* process CH3C(O)OOH + SiH(GeH3)3 → CH3COOH + Si(OH)(GeH3)3 in the aqueous phase, non-ionized species at 1 mol·L⁻¹ in pure water, solvent not modeled explicitly: PBE0-D3(BJ)/SMD//B3LYP-D4 (remark: checked against only a few measurements) Gibbs energy of reaction at 25 °C -391.2 kJ/mol
* hydrogenated amorphous silicon nitride (SiN:H) with 20% H (modelled as Si44N62H26), one CH4 molecule, at one cell's bottleneck, in a ring of 9 Si and 9 N atoms, centred 1.72 Å from the nearest atom of the undisturbed glass, closest contact H to H 1.74 Å, at the transition state: r2SCAN+rVV10 (remark: the glass is a bond-switching model) harmonic wavenumber of the guest with the glass held still (7th highest mode) 1360 cm-1, harmonic wavenumber of the guest with the glass held still (8th highest mode) 1350 cm-1, harmonic wavenumber of the guest with the glass held still (9th highest mode) 1340 cm-1, harmonic wavenumber of the guest with the glass held still (10th highest mode) 650 cm-1, harmonic wavenumber of the guest with the glass held still (11th highest mode) 480 cm-1, harmonic wavenumber of the guest with the glass held still (12th highest mode) 460 cm-1
* vacancy on an O site in a stack of m-HfO2(010) with Mo(110) electrodes on both sides, d = 1.6 Å from the electrode's outermost plane, interface 1, 2 Hf + 2 Mo coordination, 9.4×10¹³ cm^-2: DFT (r2SCAN) (remark: one site in one model) number of Bader electrons that the electrode gains from the defect 0.95, shortest distance across the vacancy, Mo-Mo 2.73 Å
* amorphous InGaZnO4, O atom (bonded to 2 Ga and 1 Zn; 2.63 Å from the defect) at interstitial H (charge -1; as H on metal; nearest metals Zn at 1.6 Å, Zn at 1.7 Å, Zn at 3.0 Å, Ga at 3.1 Å and Zn at 3.2 Å): DFT (r2SCAN) (remark: such values missed their lab check; a learned potential made the glass; usually not the lowest form at this charge) quadrupole coupling C_Q of ¹⁷O 5.71 MHz, field-gradient asymmetry η 0.13
* the reaction CH3CH2OH* → CH3CH2O* + H* on Cu(111): RPBE//rev-vdW-DF2 (remark: the reactant is unbound in this method, so this means little) activation barrier from the adsorbed reactant 1.31 eV
* In-Ga-Zn oxide (amorphous, 1:4:1 metal atomic ratio), O atom (bonded to 2 Ga and 1 Zn; 2.86 Å from the defect) at an O vacancy (charge +2; the missing O was bonded to 1 In and 2 Ga; nearest metals Ga at 2.6 Å, In at 2.7 Å, Ga at 3.1 Å, Ga at 3.3 Å and Zn at 3.4 Å): HSE06 on r2SCAN geometries (remark: such values missed their lab check; a learned potential made the glass; includes a lasting rearrangement of the glass) quadrupole coupling C_Q of ¹⁷O 6.92 MHz
* Co(0001)-mediated fragmentation of Zn(C2H5)* into Zn* and C2H5*: rev-vdW-DF2 (remark: this method missed its lab check) activation barrier from the adsorbed reactant 0.78 eV
* CsCl-type IrAl(110) roughened by a compact island of about half a monolayer of its own atoms, cell cross-section parallel to the surface: 101 Å²: PBEsol + spin-orbit coupling + Boltzmann transport (remark: the same calculation in r2SCAN missed its lab check on pure metals; a wider cell would probably scatter more) diffuseness 1 - p of electron scattering (share of drift momentum lost, 0 if specular) 0.413, added resistivity times thickness per surface of a thick film (averaged over current directions) 17.90 μΩ cm nm, added resistivity times thickness per surface of a thick film (current along [001]) 16.95 μΩ cm nm, added resistivity times thickness per surface of a thick film (current along [1-10]) 18.79 μΩ cm nm